Simulation summary

At the HSE level, Sb vacancy in InGaAlSb3 [Imm2] (site 2b at 0 0.5 0.91) shows a (-1/+1) defect level above the top of the valence band of 0.48 eV and a (-1/+1) defect level below the bottom of the conduction band of 0.47 eV.